HSE06 gives an interfacial N dangling bond backed by three Al, with F added, in Al2O3/Al0.25Ga0.75N(0001) (1.3 Å from the Al2O3/N-face Al0.25Ga0.75N(000-1) interface (interface 2), on the Al0.25Ga0.75N side) (remark: one site in one model; the site was built around H, so may be tight; a lower structure may be missing; the passivant doesn't stay bonded at the defect; the defect moves or rebonds away from this site; not checked against measurements) a binding energy (bound if positive) versus interstitial F at a depth of 5.1 Å in Al0.25Ga0.75N, Fermi energy at mid-gap of Al0.25Ga0.75N of 1.75 eV and a F trapping energy relative to the F interstitial 5.1 Å into Al0.25Ga0.75N (positive = bound), E_F = E_C of Al0.25Ga0.75N of 1.64 eV.